Task: estimate the DFT (r2SCAN) result for an In atom (bonded to 6 O; 3.89 Å from the defect) at an O vacancy (charge +2; the missing O was bonded to 4 In; nearest metals In at 1.8 Å, In at 2.3 Å, In at 2.5 Å, In at 2.8 Å and Ga at 3.5 Å) in a-InGaO (In:Ga = 2:1) (remark: such values missed their lab check, which had only other elements; a learned potential made the glass; includes a lasting rearrangement of the glass).
Answer: quadrupole coupling C_Q of ¹¹⁵In 188 MHz and field-gradient asymmetry η 0.67

Task: estimate the DFT (r2SCAN) result for an In atom (bonded to 4 O; 3.85 Å from the defect) at interstitial H (charge +1; as a hydroxyl; nearest metals In at 2.6 Å, In at 2.8 Å, In at 2.9 Å, In at 2.9 Å and In at 3.1 Å) in a-InZnO (In:Zn = 5:1) (remark: such values missed their lab check, which had only other elements; a learned potential made the glass).
Answer: quadrupole coupling C_Q of ¹¹⁵In 271 MHz and field-gradient asymmetry η 0.58